Simulation summary

Si-site vacancy in the interface region of SiO2 on a 4H-SiC(1-100) substrate, 5.5 Å into the 4H-SiC from interface 1, at a site bonded to 4 C by HSE06 (remark: one site in one model; the defect moves or rebonds away from this site; this method missed its lab check) => optical charge-transition level from charge +2 to +1, relative to the 4H-SiC VBM 1.62 eV, E_rel (q: +2 → +1, after the vertical transition) 0.36 eV, optical charge-transition level from charge +1 to +2, relative to the 4H-SiC VBM 0.89 eV, E_rel (q: +1 → +2, after the vertical transition) 0.37 eV, offset ΔQ of the potential energy minima in the configuration coordinate diagram, +2/+1 0.8 amu^½ Å